Formula & Symmetry & Functional & Calculated bandgap [eV] \\
\hline
TlCoF$_3$ & #123 & SCAN & 1.12 \\